wurtzite GaN (space group P63mc), vacancy of N, net spin 0 μB at charge +3 and 1 μB at charge +2; HSE06 + one-dimensional multiphonon theory (remark: one charge is never the lowest (negative U); other routes probably dominate; the repulsion is overstated; depends on where the coupling is taken; such values missed their lab check badly, and real capture can be far faster); direct multiphonon capture cross-section at 300 K (hole capture at charge +2): 5.3e-22 cm²; direct multiphonon capture cross-section at 150 K (hole capture at charge +2): 1.7e-23 cm²; direct multiphonon capture cross-section at 450 K (hole capture at charge +2): 2.5e-21 cm²; direct multiphonon capture coefficient at 300 K (hole capture at charge +2): 5.3e-15 cm³/s; activation energy of the capture cross-section near 300 K (hole capture at charge +2): 0.11 eV
InGaZnO4 (space group P2/m), Os on Ga's site, with its cations ordered, net spin 2 μB at charge +1 and 3 μB at charge 0; r2SCAN + one-dimensional multiphonon theory with HSE06 coupling (remark: a lower electronic state was found; one charge would lose its carrier to a band; such values missed their lab check badly, and real capture can be far faster); direct multiphonon capture cross-section at 300 K (hole capture at charge 0): 2.3e-19 cm²
4H-silicon carbide, Au atom occupying a Si lattice site (Au_{Si}), at a hexagonal (h) Si lattice site, total spin moment 1 μB in the -2 charge state and 0 μB in the -3 charge state; HISS + one-dimensional multiphonon theory with HSE06 coupling (remark: such values missed their lab check badly, and real capture can be far faster); direct multiphonon capture cross-section at 300 K (electron capture at charge -2): 8.5e-20 cm²
β-Si3N4 (space group P63/m), Sb on Si's site, net spin 1 μB at charge -2 and 0 μB at charge -3; DD-r2SCAN + one-dimensional multiphonon theory with HSE06 coupling (remark: it has rearranged away from the named sites; one vibration describes it poorly; the repulsion is overstated; depends on where the coupling is taken; such values missed their lab check badly, and real capture can be far faster); direct multiphonon capture cross-section at 300 K (electron capture at charge -2): 2.5e-19 cm²